Simulation summary

rhombohedral Mn3WO6 (No. 148) | Boltzmann equation in r2SCAN+U | wave-like tunneling fraction of the lattice thermal conductivity at 300 K from the Boltzmann transport equation with r2SCAN+U: 33.33 % | average frequency-normalised phonon broadening at 300 K from r2SCAN+U Boltzmann transport calculations: 6.05 %
rhombohedral ZrSnO3 (No. 148) | Boltzmann equation in r2SCAN+U+rVV10 | wave-like tunneling fraction of the lattice thermal conductivity at 300 K from the Boltzmann transport equation with r2SCAN+U: 1.82 % | average frequency-normalised phonon broadening at 300 K from r2SCAN+U Boltzmann transport calculations: 2.10 % | orientation-averaged phonon thermal conductivity at T = 300 K from r²SCAN+U Boltzmann transport calculations: 11.03 W/(m K)
monoclinic Zn2Pd3O8 (No. 12) | Boltzmann equation in r2SCAN+U | wave-like tunneling fraction of the lattice thermal conductivity at 300 K from the Boltzmann transport equation with r2SCAN+U: 2.27 % | lattice thermal conductivity anisotropy κ_max/κ_min at 300 K (r2SCAN+U, BTE): 2.58 | lattice thermal conductivity along the least conductive direction at 300 K (BTE, r2SCAN+U): 6.82 W/(m K) | mean fractional phonon linewidth ⟨Γ/ω⟩ at T = 300 K from r²SCAN+U: 1.6 % | κl,avg at T = 300 K from r²SCAN+U: 13.2 W/(m K)
LuTiO3 perovskite | Boltzmann equation in r2SCAN+U | wave-like tunneling fraction of the lattice thermal conductivity at 300 K from the Boltzmann transport equation with r2SCAN+U: 11.09 % | mean fractional phonon linewidth ⟨Γ/ω⟩ at T = 300 K from r²SCAN+U: 2.5 %